Calculated properties

## reaction Ru(C6H6)(chd)* + O* → Ru(chd)* + cyclo[CH(O)CHCHCHCHCH]* on Ru(10-15), chd: 1,3-cyclohexadiene
rev-vdW-DF2 results
remark: this method missed its lab check; an earlier saddle may be higher
activation barrier with respect to the separately adsorbed reactants: 2.28 eV